{"formula": "freestanding (011)-oriented monoclinic HfO2 (P21/c) thin film with a thickness of 8 cation layers", "case": "with 3 H2O taken up on each face per 37 Å² cell", "xc": "LDA on r2SCAN+rVV10 geometries", "remark": "not checked against measurements; sensitive to the arrangement of H", "unsigned vacuum potential jump ΔV_vac between opposite faces [eV]": 0.01}